Calculated properties

LDA predicts that a neutral Y vacancy (V(Y)) (3-fold site) in Y3N2 (space group R-3m) (35-atom cell) has a D(E) averaged from about 0.4 eV below to about 0.4 eV above EF of 0.576 states/eV per atom.

LDA gives a neutral Sr vacancy (V(Sr)) in Al3ZnAg4Sr2 (space group P-4m2) (40-atom cell) a D(E) averaged from about 0.4 eV below to about 0.4 eV above EF of 0.541 states/eV per atom.

r2SCAN+SOC predicts that MgZnGaAl2 (space group I4mm) has a D(E) averaged from about 0.4 eV below to about 0.4 eV above EF of 0.212 states/eV per atom.

PBEsol gives Ta on the Nb site (Ta(Nb)) (site 1 of 2) in TiNb2Hf4C7 (space group Imm2) (1 in 4) a D(E) averaged from about 0.4 eV below to about 0.4 eV above EF of 0.249 states/eV per atom.

LDA gives FeCo2S4 (space group I41/amd) a D(E) averaged from about 0.4 eV below to about 0.4 eV above EF of 0.738 states/eV per atom.

r2SCAN+D3(BJ) predicts that a neutral N vacancy (V(N)) (site 2 of 3) in Ga6N3P2As (space group Pm) (24-atom cell) has a D(E) averaged from about 0.4 eV below to about 0.4 eV above EF of 0.110 states/eV per atom.

SCAN+rVV10 predicts that a neutral Sb vacancy (Vac(Sb)) in VHf6Sb2 (space group P31m) (27-atom cell) has a D(E) averaged from about 0.4 eV below to about 0.4 eV above EF of 0.824 states/eV per atom.

r2SCAN-L gives a neutral Sn vacancy (V(Sn)) (site 1 of 3) in Sn3TiS5Se3 (space group P1) (24-atom cell) (remark: doubtful: the average over energy may be far from the value at the Fermi level itself, and can even change the other way) a D(E) averaged from about 0.4 eV below to about 0.4 eV above EF of 0.290 states/eV per atom.

HSE06 gives Hf on the Sc site (Hf(Sc)) (next to 12 Al, 3 La and 1 Sc) in Al8Sc3La (space group Cm) (1 in 9) a D(E) averaged from about 0.4 eV below to about 0.4 eV above EF of 0.422 states/eV per atom.

r²SCAN gives a neutral Cu vacancy (V(Cu)) (10-fold site) in Al8Cu3Co3 (space group P-1) (28-atom cell) a D(E) averaged from about 0.4 eV below to about 0.4 eV above EF of 0.364 states/eV per atom.

BEEF-vdW predicts that Ag2Sr2AsSb (space group Amm2) has a D(E) averaged from about 0.4 eV below to about 0.4 eV above EF of 0.078 states/eV per atom.

PBEsol gives a neutral Ti vacancy (5-fold site) in Ti5As3 (space group P63/mcm) (32-atom cell) a D(E) averaged from about 0.4 eV below to about 0.4 eV above EF of 0.811 states/eV per atom.

HSE06 predicts that Nb on the Ge site (Nb(Ge)) in A15 Mo3Ge (space group Pm-3n) (25% Nb) has a D(E) averaged from about 0.4 eV below to about 0.4 eV above EF of 0.443 states/eV per atom.

r2SCAN+SOC predicts that Al substituting for Ga in Y2GaSnGe (space group P21/m) (1 in 6) has a D(E) averaged from about 0.4 eV below to about 0.4 eV above EF of 0.478 states/eV per atom.

HSE06 predicts that MnBa3N3 (space group P63/m) (remark: doubtful: the cells may be in different spin or electronic states, so their differences needn't come from the stated change) has a D(E) averaged from about 0.4 eV below to about 0.4 eV above EF of 0.237 states/eV per atom, a degree of spin polarisation around EF of 62.36 % and a highest spin magnetic moment among all atomic sites of 1.481 μ_B.

HSE06 gives Ir on the Pt site (Ir(Pt)) (site 2 of 3) in monoclinic Pt3Si (1 in 24) a D(E) averaged from about 0.4 eV below to about 0.4 eV above EF of 0.258 states/eV per atom.